r²SCAN run on Ca2Ti2SnSiO10 [C2] (remark: doubtful: the cell and its end members may not have kept one structure) finished: energy of mixing from CaTiSiO5 and CaTiSnO5 in the C2/c structure = 13.43 meV/atom